Simulation summary

the aqueous equilibrium [Sb(OH)4]⁻ + C2H4O2 ⇌ [Sb(C2H3O2)(OH)3]⁻ + H2O (ligand, in any protonation state: acetate) was studied in ωB97M-V/C-PCM//B3LYP-D4 with no outer waters (remark: not checked against measurements, and ωB97M-V/SMD's mean absolute error on binding constants is 8.1 log units), where its base-10 logarithm of the equilibrium constant at 25 °C equals 7.7.
Within PBEsol ΔSCF on r2SCAN+rVV10 geometries, an O atom (bonded to H and O; donating an H bond to O) of intact adsorbed H2O2 on hydroxyl-covered monoclinic HfO2(-111) with OH densities of 2.3 nm⁻² (terminal) and 2.3 nm⁻² (bridging) (coverage 0.76 per nm²) (remark: its lab check passed, but had no case like this; less sure, as electrons probably drifted into a level that the hole pulls down) is found to have a BE(O 1s) relative to E_vac of the surface prior to adsorption (single-line experimental calibration) of 538.38 eV and an O 1s chemical shift referenced to the substrate's own O 1s line of 3.04 eV.
Within ωB97X-D3(BJ), gaseous BBr3(PMe3) (name: tribromo(trimethylphosphine)boron) is found to have a zero-point vibrational energy of 3.335 eV.
a 3-atom Au cluster on bare GaN(10-10) (lowest form found, unreacted with the surface) was studied in DFT (PBEsol) (remark: the same calculation in r2SCAN+rVV10 missed its lab check; the flat form isn't level), where its binding energy per atom relative to isolated adatoms (positive = bound) equals 0.69 eV, its adatom detachment energy (one atom, final state an isolated adatom) equals 0.64 eV, its formation energy per metal atom (reference: bulk metal) equals 0.93 eV and its per-atom atomization energy of the supported cluster, to free atoms and the bare surface equals 2.80 eV.
the SiCl* ⟶ Cl* + Si* dissociation on the Si-terminated (110) facet of Mo5Si3 was studied in harmonic transition-state theory on rev-vdW-DF2 (remark: this method missed its lab check on barriers; the saddle is mainly another motion than the bond's breaking), where its log₁₀ of the forward rate constant k_f (s⁻¹) at 200 °C equals 2.8, its log₁₀ of the forward rate constant k_f (s⁻¹) at 300 °C equals 4.6, its log₁₀ of the forward rate constant k_f (s⁻¹) at 400 °C equals 5.8 and its log10(k_rev/s⁻¹) at 300 °C, per site at unit coverages equals 3.7.
the ligand redistribution Co(CH2CHCH2)(CO)3(g) + Al(CH3)2Cl(g) → CoCl(CO)3(g) + Al(CH2CHCH2)(CH3)2(g) was studied in ωB97X-D3(BJ), where its Co–C interatomic distance for the bond that reacts in the first reactant equals 1.99 Å, its Mayer bond order (MBO) of the reactive Co–C bond in the first reactant equals 1.93, its Hirshfeld stockholder charge of the first reactant's cobalt atom equals -0.02 e, its Al–Cl bond length (reacting bond, second reactant) equals 2.11 Å, its MBO of the reacting Al–Cl bond in reactant 2 equals 1.14 and its Al Hirshfeld charge (reactant 2) equals 0.58 e.
Within ωB97M-V//ωB97X-D3(BJ), the gas-phase dissociative ionization e⁻ + CF3CF=CHF → CHF=CF⁺ + CF3 + 2 e⁻ (parent molecule: (Z)-1,2,3,3,3-pentafluoropropene) (remark: a ground state's spin is unsure) is found to have a thermochemical threshold E_th(0 K) of 14.40 eV.
An O atom (bonded to 1 In and 3 Zn; 3.15 Å from the defect) at an O vacancy holding one H (charge -1; as H on metal; the missing O was bonded to 4 Zn; nearest metals Zn at 1.8 Å, Zn at 1.9 Å, Zn at 2.4 Å, Zn at 2.6 Å and Zn at 3.2 Å) in amorphous indium zinc oxide with an atomic In:Zn ratio of 1:5 was studied in LAK on r2SCAN geometries (remark: such values missed their lab check; a learned potential made the glass; it may ionize in a larger cell; metals trap two of the electrons, and in HSE06 such forms are almost never as stable as charge +1), where its ¹⁷O quadrupolar coupling constant C_Q equals -2.04 MHz.